Computed values

Compound, Symmetry, Case, Method, VBM depth below vacuum [eV]
Mo₂Ta₂O₁₁, R-3m, "two-dimensional structure, 1L", HSE06@PBE, 9.8
Bi₄S₃Se₃, C2/m, "two-dimensional structure, number of layers: 2", PBE0@PBE, 6.4
(100)-oriented TiSiO₄ surface, Pmn2₁, thickness t = 7.0 Å, GGA-PBEsol, 5.9
(001)-oriented anatase HfO₂ surface, I4₁/amd, thickness t = 5.2 Å, HSE06@PBE, 7.1
LiAgTa2Te6, C2/m, "(010) surface, 3.7 Å film", GGA-PBEsol, 5.4
(0001)-oriented hexagonal diamond Si surface, P6₃/mmc, "hydrogen-terminated film, 6.3 Å thick", HSE06@PBE, 5.1
(11-20)-oriented GaLiSe₂ surface, R3m, thickness t = 12.2 Å, r2SCAN+D3(BJ), 5.8
(100)-oriented AlIn₂As₃ surface, I-4m2, thickness t = 6.4 Å, DFT-LDA, 5.2
Bi₃SbTe₆, Cm, "two-dimensional structure, 1L", r2SCAN+rVV10, 5.4
(11-20)-oriented Al₃Ga₂As₄Sb surface, R3m, thickness t = 6.2 Å, GGA-PBE, 5.1
BAl2As2Sb, Imm2, "(100) surface, 5.8 Å film", PBE+D3(BJ), 5.1
(001)-oriented baddeleyite-type TaNO surface, -, thickness t = 7.7 Å, AM05, 6.7